{"formula": "Ga3Al5N8", "sg": "P3m1", "case": "P3m1 order with 25% unlike pairs", "xc": "DFT (PBEsol)", "formation energy [eV per atom]": -1.18}
{"formula": "PbSi5C4Ge2", "sg": "R3, #146", "xc": "r2SCAN meta-GGA", "formation energy [eV per atom]": 0.32}
{"formula": "Eu2AlTaO6", "sg": "Fm-3m, #225", "xc": "PBE+U", "formation energy [eV per atom]": -3.46}
{"formula": "InGaAlP3", "sg": "P3m1, #156", "xc": "revTPSS", "formation energy [eV per atom]": -0.34}
{"formula": "Al4As3Sb", "sg": "R3m, #160", "xc": "DFT (PBEsol)", "formation energy [eV per atom]": -0.33}
{"formula": "MgSnO2", "sg": "P4/nmm, #129", "xc": "DFT-LDA", "remark": "doubtful: it includes the strain energy of another functional's geometry", "formation energy [eV per atom]": -1.82}
{"formula": "K2Fe4Zn2O7", "sg": "P4_2/mnm, #136", "xc": "PBE+U", "formation energy [eV per atom]": -1.55}
{"formula": "Ag2SrSnS4", "sg": "C2/m, #12", "xc": "PET-OMat-S (machine-learned potential)", "formation energy [eV per atom]": -0.63}
{"formula": "Ca4Fe2NiC5", "sg": "C2/m, #12", "xc": "DFT (PBE)", "formation energy [eV per atom]": -0.04}
{"formula": "SnGeSe2", "sg": "Cm", "xc": "DFT (PBEsol)", "formation energy [eV per atom]": -0.34}
{"formula": "MoCo2", "sg": "Fd-3m", "xc": "DFT-LDA", "remark": "doubtful: it includes the strain energy of another functional's geometry", "formation energy [eV per atom]": -0.04}
{"formula": "V3Cu3O8", "sg": "R-3m, #166", "xc": "PBE+U", "formation energy [eV per atom]": -1.80}